Simulation summary

Compound	Space group	Method	Result
Mn2Rh5AlB2	P4/mbm	r²SCAN	calculated band gap 0.00 eV
Co2FeCl6	Pnnm	r2SCAN+U+rVV10	density 3.54 g/cm³; energy above competing phases 31 meV/atom